According to r²SCAN, CaHfTiPt2 (I-4m2) has a real part of the dielectric constant at a wavelength of 633 nm of 2.2 and an imaginary permittivity ε″ at 633 nm of 13.